Simulation summary

Within r²SCAN, rhombohedral PdTe [R-3m, rhombohedral] is found to have an rms Fermi velocity of 8.52 10⁵ m/s and an in-plane ⟨ωp⟩ (r2SCAN) of 6.95 eV.
Within r²SCAN, orthorhombic WCoP [Pnma, orthorhombic] is found to have an rms Fermi velocity of 2.95 10⁵ m/s.
Within r²SCAN, Y3RhCu [R3] is found to have an rms Fermi velocity of 1.39 10⁵ m/s.
Within r²SCAN, tetragonal Hf2Nb3H3 [P4/nmm, tetragonal] is found to have an rms Fermi velocity of 4.26 10⁵ m/s and a middle plasma frequency divided by the lowest of 2.8.
Within r²SCAN, BaLaNb2O6 [Fm-3m] is found to have an rms Fermi velocity of 5.48 10⁵ m/s.
triclinic AuSe6Cl2 [P-1, triclinic] was studied in r²SCAN, where its rms Fermi velocity equals 3.97 10⁵ m/s and its plasma energy ratio ħω_p(highest)/ħω_p(middle) from the r2SCAN meta-GGA equals 4.1.
orthorhombic ScRuB2 [Pnma, orthorhombic] was studied in r²SCAN, where its rms Fermi velocity equals 1.84 10⁵ m/s.
monoclinic La2C2I [C2/c, monoclinic] was studied in r²SCAN, where its rms Fermi velocity equals 4.11 10⁵ m/s and its middle plasma frequency divided by the lowest equals 3.7.
Lu3Y2Ge3 [Cmcm] was studied in r²SCAN, where its rms Fermi velocity equals 2.66 10⁵ m/s.
Within r²SCAN, rhombohedral Y3RhAu [R3, rhombohedral] is found to have an rms Fermi velocity of 1.28 10⁵ m/s.
Within r²SCAN, orthorhombic TiRhP [Pnma, orthorhombic] is found to have an rms Fermi velocity of 2.30 10⁵ m/s.
Within r²SCAN, orthorhombic Y2Pt2Ge3As [Immm, orthorhombic] is found to have an rms Fermi velocity of 5.99 10⁵ m/s.
hexagonal ZrTiNi3Pt3 [P6_3/mmc, hexagonal] was studied in r²SCAN, where its rms Fermi velocity equals 2.54 10⁵ m/s.
tetragonal MnRuAs [P4/nmm, tetragonal] was studied in r²SCAN, where its rms Fermi velocity equals 2.61 10⁵ m/s and its squared plasma energy (ħω_p)² of the majority spin channel less that of the minority channel equals 0.0 eV².
Within r²SCAN, Nb5V4S [Amm2] is found to have an rms Fermi velocity of 2.66 10⁵ m/s and a maximum-to-minimum plasma frequency ratio of 3.80.
rhombohedral Li13Pb3 [R-3m, rhombohedral] was studied in r²SCAN, where its rms Fermi velocity equals 5.72 10⁵ m/s and its middle plasma frequency divided by the lowest equals 1.6.